Simulation summary

Task: estimate the r2SCAN+rVV10 result for BaCoSi (P4/nmm).
Answer: saturation magnetic polarisation Js 0.054 T and spin polarization P at the Fermi energy -44 %

Task: estimate the r2SCAN+rVV10 result for Co2Se2BrCl (Pmm2).
Answer: saturation magnetic polarisation Js 0.006 T and spin polarization P at the Fermi energy 49 %

Q: What does r2SCAN give for CeSi2P6 (Cmc21)?
A: The saturation magnetic polarisation Js is 0.063 T.

Q: What does r2SCAN+rVV10 give for EuMn2O8 (P-3m1)?
A: The saturation magnetic polarisation Js is 0.53 T and the spin polarization P at the Fermi energy is 100 %.